Calculated properties

Hf4Ge3 (space group I-43d, no. 220) by DFT (r2SCAN) -> magnetic moment 0.00 Bohr magnetons per atom
K2PtAs2 (space group Cmcm, no. 63) by r2SCAN+rVV10 -> magnetic moment 0.00 Bohr magnetons per atom